DFT results

crystal; method; remark; result
the reaction CCCCC* → CCC* + C2* on Al/Co-terminated CoAl(110); rev-vdW-DF2; this method missed its lab check; E_a from the adsorbed reactant 1.40 eV
*Mo(PF3)4 → *Mo(PF3)3 + *PF3 on the Si-terminated (112) facet of tetragonal-phase MoSi2; r2SCAN+rVV10//rev-vdW-DF2; "the same calculation in rev-vdW-DF2 missed its lab check; the surface itself rearranges"; E_a from the adsorbed reactant 0.46 eV
HCO* -> CO* + H* on δ-Ni2Si(100) with Ni termination, in the b < a < c setting; r2SCAN+rVV10//rev-vdW-DF2; the same calculation in rev-vdW-DF2 missed its lab check; E_a from the adsorbed reactant 1.11 eV
the reaction CH3NH2* → CH3NH* + H* on Mo(111); optB88-vdW//rev-vdW-DF2; the same calculation in rev-vdW-DF2 missed its lab check; "E_a from the adsorbed reactant 0.80 eV; transition-state energy relative to the gas-phase reactant -0.48 eV"
loss of one H atom from adsorbed C2H4 to the Cu(111) surface, leaving CH2CH* and H*; RPBE//rev-vdW-DF2; the reactant is unbound in this method, so this means little; E_a from the adsorbed reactant 1.57 eV
formation of cyclo[CCHCHCHCH]* and H* from a chemisorbed Cp ligand on Ru(10-11); r2SCAN+rVV10//rev-vdW-DF2; the same calculation in rev-vdW-DF2 missed its lab check; E_a from the adsorbed reactant 0.68 eV
the reaction Ta(NH2)(HI)I* → Ta(NH2)I* + HI* on N-terminated ε-TaN(10-11); RPBE//rev-vdW-DF2; only an estimate, as no saddle converged; E_a from the adsorbed reactant 0.33 eV
elementary step CHC* → CH* + C* on the silicon-terminated (011) surface of PtSi (indexed with b < a < c); optB88-vdW//rev-vdW-DF2; "the same calculation in rev-vdW-DF2 missed its lab check; the surface itself rearranges; only an estimate, as no saddle converged"; E_a from the adsorbed reactant 2.57 eV